DFT results

Within r2SCAN+rVV10, a slab model of the antipolar orthorhombic Pbca ZrO2 (001) surface (free-standing, 6 cation layers) (orientation referred to a 10.1 Å × 5.3 Å × 5.1 Å cell, in-plane strain ε_xx = ε_yy = -3%, uncovered faces) (remark: the same calculation in HSE06 missed its lab check; the k-mesh can miss a band edge) is found to have a bulk-referenced ionization potential (average of the two surfaces) of 7.08 eV.

B-doped wurtzite AlN with B on 16.7% of cation sites (biaxially strained (-3%) (0001) film, single Al40B8N48 SQS, coherent polarization reversal through the layered hexagonal phase) was studied in DFT (r2SCAN) (remark: the same calculation in r2SCAN+rVV10 missed its lab check; real films switch at far lower fields), where its E_c,int from the path's maximum slope, forward direction equals 48.3 MV/cm and its intrinsic coercive field from the maximum slope of the switching path, backward equals 47.4 MV/cm.

An In atom (bonded to 5 O; 3.88 Å from the defect) at an O vacancy (charge 0; the missing O was bonded to 3 In; nearest metals In at 1.3 Å, In at 1.9 Å, In at 2.5 Å, In at 3.6 Å and In at 3.6 Å) in a-In–Ga–Zn–O with cation ratio In:Ga:Zn = 10:1:1 was studied in DFT (r2SCAN) (remark: not checked against measurements; a learned potential made the glass; includes a lasting rearrangement of the glass; with the core hole its sign may differ), where its initial-state ΔBE(In 1s) vs. the In mean in the defect-free film equals 0.38 eV and its initial-state indium 1s core-electron binding energy minus that of the same atom without the defect equals -0.06 eV.

An O atom (bonded to 1 In, 1 Ga and 2 Zn; 2.73 Å from the defect) at an O vacancy holding one H (charge -1; as H on metal; the missing O was bonded to 1 In, 2 Ga and 1 Zn; nearest metals Ga at 1.8 Å, In at 2.0 Å, In at 2.2 Å, Zn at 2.5 Å and In at 3.2 Å) in a-In–Ga–Zn–O with cation ratio In:Ga:Zn = 1:2:1 was studied in HSE06 on r2SCAN geometries (remark: such values missed their lab check; a learned potential made the glass; the structure isn't a minimum in HSE06; metals trap two of the electrons, and in HSE06 such forms are almost never as stable as charge +1), where its nuclear quadrupole coupling constant C_Q of ¹⁷O equals -2.22 MHz.

Within HSE06 on r2SCAN geometries, an In atom (bonded to 5 O; 3.73 Å from the defect) at an O vacancy holding two H (charge +2; as one H on metal and a hydroxyl; the missing O was bonded to 2 In and 2 Zn; nearest metals In at 2.2 Å, In at 2.6 Å, Zn at 2.7 Å, Zn at 3.0 Å and In at 3.8 Å) in amorphous In-Ga-Zn oxide (In:Ga:Zn = 2:1:2) (remark: such values missed their lab check, which had only other elements; a learned potential made the glass; the structure isn't a minimum in HSE06; the sign means little, as η is near 1) is found to have an indium-115 quadrupolar coupling C_Q of 247 MHz.

A surface O atom (bonded to Ir, and to Si of the adsorbate; 0.8 Å above the adsorbate-free surface's top heavy atom) beside intact adsorbed SiF2 on (2×2) phase of fcc-site O on Ir(111) at 1/4 ML coverage (at a coverage of 0.98/nm²) was studied in RPBE ΔSCF on r2SCAN+rVV10 geometries (remark: its lab check passed, but had no case like this; a bond of the surface opens), where its O 1s binding energy (referenced to the Fermi level, calibrated to one measured line) equals 529.00 eV.

the gas-phase dissociative electron attachment e⁻ + CuCl(SMe2) → CuCl⁻ + Me2S was studied in ωB97M-V//ωB97X-D3(BJ) (remark: not checked against measurements), where its thermodynamic energy threshold E_thr at 0 K equals 0.42 eV.

Within HISS, interstitial H next to interstitial H in monoclinic HfO2 (space group P21/c) (net spin 1 μB at charge -1 and 0 μB at charge -2, in a metastable form at charge -2) (remark: one charge is never the lowest (negative U); the pair isn't bound at some charges) is found to have a ΔQ (-1/-2) of 4.67 amu^½ Å and a largest single-atom relaxation between charge states -1 and -2 of 0.94 angstrom.

Within DFT (r2SCAN), C on N's site next to C on Si's site in β-Si3N4 (space group P63/m) (charge -3, C1 symmetry, local vibrational mode: the 2nd highest of 2 found about its light atoms, in a phonon gap) (remark: its lab check passed, but had no case like this; further local modes may be missing; may lie within the host's longitudinal optical band) is found to have a ¹²C→¹³C isotope shift of the harmonic frequency with both defect C atoms substituted of -11.4 cm^-1.

the gas-phase reaction Si(tBu)Cl3 → SiHCl3 + Me2C=CH2 was studied in ωB97M-V//PBE0-D3(BJ) (remark: not checked against measurements), where its one-step activation enthalpy at 298 K equals 339.1 kJ/mol, its Gibbs free energy of activation at 298 K and 1 bar (one step) equals 338 kJ/mol, its Gibbs free energy of activation at 500 K and 1 bar (one step) equals 338 kJ/mol and its Gibbs free energy of activation at 700 K and 1 bar (one step) equals 339 kJ/mol.

Within DFT (r2SCAN), Si_N in wurtzite AlN (space group #186) (charge -1, atom: Al with 3 N at 1.89 to 1.90 Å and 1 Si at 2.19 Å, 2.2 Å from the defect) is found to have a net Bader charge on Al in the ground state of 2.29 e and an Al Bader charge variation ΔQ with respect to the perfect lattice of -0.11 e.

Within ωB97X-D3(BJ), the gas-phase reaction MoO2Br2 + Si(OOH)(OSiH3)3 → MoO2(OOSi(OSiH3)3)Br + HBr (second reactant: a molecular model of a hydroperoxide; surface modeled: silica) (remark: the new group bends back onto the metal, which a surface may not allow) is found to have a d(Mo–O) of the new bond in the first product of 1.96 angstrom, a Mayer's bond order for the new molybdenum-oxygen bond in the first-listed product of 0.71 and a Hirshfeld atomic charge of molybdenum in product 1 of 0.88 e.